When the transfer of one chlorine atom from Al(CH₃)₂Cl* to the surface, leaving Al(CH₃)₂*, on RhAl(110) (Al/Rh-terminated, 7.9 preadsorbed CH₃/nm²) (1.01 nm² cell) is calculated with RPBE//rev-vdW-DF2 (remark: the saddle has no imaginary mode on a rigid slab; the layer rearranges into a higher form than its reference, and a lower one may exist), the E_TS relative to the gas-phase reactant is 3.75 eV.
We ran r2SCAN+rVV10//rev-vdW-DF2 on the reaction Ni(CH2CHCH2)(Cp)* → Ni(Cp)* + CH2CHCH2* on Ni-terminated δ-Ni2Si(100) (axes b < a < c) precovered with 2.9 N(CH3)2 per nm² (1.05 nm² cell) (remark: the same calculation in rev-vdW-DF2 missed its lab check on clean surfaces' barriers; the surface itself rearranges; the layer rearranges into a higher form than its reference, and a lower one may exist) and found that its E_TS relative to the gas-phase reactant is -0.78 eV.